r²SCAN+rVV10 predicts that the trigonal CoPdSb2(10-10) surface in #164 (17.1 Å film) has a density of states within about 0.2 eV of the Fermi level of 0.579 states/eV per atom.